ordered W0.5Mo0.5S0.75Te1.25 (space group #6); r²SCAN+D3(BJ); harmonic average of the effective mass of holes over crystal directions: 1.806 m0
ordered Hg0.4Mg0.6S0.8Se0.2 (space group #160), under biaxial strain of +1% in the (0001) plane; DFT-PBEsol (remark: doubtful: the gap is so narrow that the bands may be inverted); harmonic average of the effective mass of holes over crystal directions: 0.172 m0
YSc2In2N5 (yttrium scandium indium nitride) (space group #8), under biaxial strain of -1% in the (001) plane; r²SCAN+rVV10; harmonic average of the effective mass of holes over crystal directions: 0.507 m0
ordered W0.5Mo0.5S2 (space group #160), +3% biaxial strain in (0001), no Poisson relaxation; PBE+D3(BJ); harmonic average of the effective mass of holes over crystal directions: 0.601 m0; ΔE vs. the undeformed cell: 26.40 meV/atom; ⟨σ∥⟩ (tension positive): 7.951 GPa
delafossite RhCuO2 (space group #166), +1.6% uniaxial deformation along [1-100]; optB88-vdW (remark: doubtful); harmonic average of the effective mass of holes over crystal directions: 1.903 m0
MgCdZnO3 (space group Cm); DFT (LDA); harmonic average of the effective mass of holes over crystal directions: 0.464 m0
Zn3K2P2Br2 (space group #46), +4.5% [001]/[100] shear strain; DFT-PBE; harmonic average of the effective mass of holes over crystal directions: 1.151 m0; ΔE vs. the undeformed cell: -0.157 meV/atom; shear stress: -0.033 GPa
CO2 (space group #15); DFT (r2SCAN); harmonic average of the effective mass of holes over crystal directions: 1.816 m0